InAlSb2 (space group Ima2)
functional: revTPSS
remark: doubtful: it includes the strain energy of another functional's geometry
configurational energy (F-43m ordering taken as zero): -3.464 meV/atom

lithium zinc nitride (space group P4/nmm)
functional: AM05
remark: doubtful: it includes the strain energy of another functional's geometry
configurational energy (F-43m ordering taken as zero): 81.58 meV/atom